Computed values

| Crystal | Space group | Method | avg. NN distance at the Lu site (6 neighbors) [Å] |
|---|---|---|---|
| lutetium scandium gallium nitride (Lu2Sc3GaN6) | Pm | HSE06 | 2.327 |
| Lu6As2Sb3Bi | C2/m | r2SCAN | 2.989 |